Crystal	Space group	Case	Method	Lowest direct r2SCAN+G0W0 bandgap [eV]	Minimum direct gap minus fundamental gap from G0W0 on top of r2SCAN [eV]
orthorhombic ZnSiAsP	No. 24	start: r²SCAN	G0W0 from r2SCAN	2.02	0.06